| Crystal | Space group | Case | Theory | Remark | Result |
|---|---|---|---|---|---|
| hafnium tin sulfide (HfSnS4) | - | two-dimensional (2D) nanosheet | BLYP | - | calculated VBM–CBM gap 0.21 eV |
| Zr-Co-Al compound Zr6CoAl2 | P-62m | - | GGA-PBEsol | - | cell volume per atom 19.5 Å³/atom |
| Ru-Ni-Al compound RuNiAl2 | P4/mmm | -3% equibiaxial strain in (001) | PET-OMat-S (machine-learned potential) | - | E_strained − E_unstrained 21.79 meV/atom; ⟨σ∥⟩ (tension positive) -9.150 GPa |
| BaK2S2 | P-3m1 | - | DFT-LDA | without LO-TO splitting | maximum zone-center phonon frequency (no LO-TO splitting) 211 cm⁻¹ |
| GeTiO4 | P-4m2 | - | AM05 | - | cell volume per atom 9.8 Å³/atom |
| Zn3CdS3Te | P3m1 | - | GW (G₀W₀@PBEsol) | - | calculated min. direct gap 0.866 eV |
| Ti2CN | P4/mmm | - | r²SCAN | - | mean density of states in a window of roughly ±0.2 eV centred on EF 0.303 states/eV per atom; ⟨vF⟩ 6.276 10⁵ m/s |
| NbZrTaSe6 | P3m1 | - | BLYP | - | mean density of states in a window of roughly ±0.2 eV centred on EF 0.394 states/eV per atom |